Ta₃Si(1 1 0) (space group P4₂/n) by r2SCAN+rVV10 => work function 3.8 eV
YFe₄Ge₂(1 3 0) (space group Pnnm) by r²SCAN => work function 4.1 eV
BaPd₃Cu₂(20-21) (space group P6/mmm) by GGA-PBEsol => work function 3.7 eV
Y2Zn3 (space group Immm), (103) surface by r²SCAN => work function 3.5 eV
Sc₄TaRu₅(2 1 5) (space group P4/mmm) by r²SCAN => work function 3.7 eV
GdTl(1 1 1) (space group P4/mmm) by r²SCAN => work function 3.3 eV
hexagonal manganese antimonide(20-21) by r²SCAN => work function 4.3 eV
HfTi₂Al₅(1 0 1) (space group I4/mmm) by r²SCAN => work function 4.2 eV
Sc₂CoSi₂(2 0 -1) (space group C2/m), no spin by GGA-PBEsol => work function 3.3 eV
Y₃In(10-13) (space group P6₃/mmc) by GGA-PBEsol => work function 3.3 eV
Ho₃Cu₇Si₄(1 1 1) (space group C2/m) by r²SCAN => work function 3.5 eV
Hf₂S₃(0 0 1) (space group C2/m) by r²SCAN => work function 3.1 eV
Mg2Cu3Si (space group P63/mmc), (10-10) surface by r²SCAN => work function 4.0 eV
TiFe2Co5 (space group Pbam), (201) surface by r²SCAN => work function 4.5 eV
Nb₃Sb(2 1 1) (space group Pm-3n) by GGA-PBEsol => work function 3.9 eV
Y₂Sc₃Pd₄Si₆(0 1 2) (space group Immm) by r²SCAN => work function 3.7 eV
Y₃Cu₉Al₂(0 1 1) (space group Immm) by r²SCAN => work function 4.0 eV
B27 hafnium monoboride(2 1 1) by LDA => work function 3.8 eV
KAu₂Zn₂(1 0 1) (space group I4/mmm) by r2SCAN+rVV10 => work function 2.5 eV
ErRhP(2 0 1) (space group Pnma) by r²SCAN => work function 3.6 eV
Ti₄TaMo(0 0 1) (space group C2/m) by r²SCAN => work function 3.6 eV
Zr₃O(10-10) (space group R-3c) by r2SCAN+rVV10 => work function 3.2 eV
Ti₄GeN₃(10-12) (space group P6₃/mmc) by r2SCAN+rVV10 => work function 3.4 eV
LaFe₂Ge₂(1 0 5) (space group I4/mmm) by r²SCAN => work function 3.5 eV